compound, symmetry, system, theory, remark, DOS near EF (about ±0.2 eV) [states/eV per atom]
Ca3Mg4Y2, P-3m1, -, MS-B86bl, -, 0.897
RhNi2Te6, P-31m, "(11-20) surface, 6.7 Å film", r2SCAN+rVV10, -, 0.679
(010)-oriented BiLa6Se5 surface, #12, 19.5 Å slab, LDA, -, 0.485
MoTa6W, #139, -, HSE06, -, 0.908
CGaMo2, -, "film, in (10-10) orientation,, approximately 8 Å thick", WC, -, 0.820
Cu3NiPt2, -, "film, in (001) orientation,, around 11 Å in thickness, indices relative to the ordered structure's axes", PBEsol, -, 1.069
Au5Ag2Al, Pbam, "(100) surface, 14.0 Å film", MGGAC, doubtful, 0.228
Mo2NiRu3, #156, -, HSE06, -, 0.787
Ta4W5, P-3m1, "(10-10) surface, 11.7 Å film", r2SCAN, -, 0.791
(110)-oriented BiNbZr2 surface, #123, 12.9 Å slab, AM05, -, 0.792
IrRhSi2Zn4, -, "film, in (11-20) orientation,, thickness ≈ 8 Å, Pt substituted for the outermost Ir", HSE06, -, 0.141
HfTa4C5, I4/m, "(100) surface, 10.6 Å film", HSE06, -, 0.263
La3IrNi2Sn3, P-62m, -, HSE06, -, 0.301
(10-10)-oriented Cr2Mo surface, #194, 8.2 Å slab, HSE06, -, 0.671
(001)-oriented BiScZr2 surface, #63, 6.4 Å slab, HSE06, -, 0.620
Au3In4Sb2, Immm, "(100) surface, 9.3 Å film", PBEsol, -, 0.406